{"compound": "Ir(CH3NC(CH3)NCH2)(CO)2 adsorbed on the Ir(111) surface", "method": "rev-vdW-DF2", "remark": "this method missed its lab check", "formation energy referenced to solid Ir and gas-phase CH4, NH3, H2O and H2 [eV]": 5.85}
{"compound": "TiHCpCl2 adsorbed on Al-terminated γ-TiAl(110)", "method": "optB88-vdW//rev-vdW-DF2", "remark": "the same calculation in rev-vdW-DF2 missed its lab check", "formation energy relative to Ti(s), CH4(g), HCl(g) and H2(g) [eV]": 0.18}